First-principles data

| compound | case | functional | minimum Ti–As interatomic distance in charge state +1 [Å] | displacement of Ti from the lattice site in charge state +1 [Å] | minimum Ti–As interatomic distance in charge state 0 [Å] | displacement of Ti from the lattice site in charge state 0 [Å] | minimum Ti–As interatomic distance in charge state -1 [Å] | displacement of Ti from the lattice site in charge state -1 [Å] |
|---|---|---|---|---|---|---|---|---|
| luzonite-type Ga0.75Al0.25As | Ti_Al, alloy with ordered site occupancies | DD-RSH-CAM | 2.46 | 0.02 | 2.52 | 0.01 | 2.56 | 0.01 |